low-density a-InGaZnO₄ (ρ = 5.24 g/cm³), Zn atom (bonded to 3 O; 3.17 Å from the defect) at an O vacancy holding one H (charge +1; as H on metal; the missing O was bonded to 2 Ga and 1 Zn; nearest metals Ga at 1.9 Å, Zn at 2.7 Å, Ga at 3.1 Å, Zn at 3.2 Å and Ga at 3.3 Å) / HSE06 on r²SCAN geometries (remark: such values missed their lab check; a learned potential made the glass) / ⁶⁷Zn C_Q: 48.7 MHz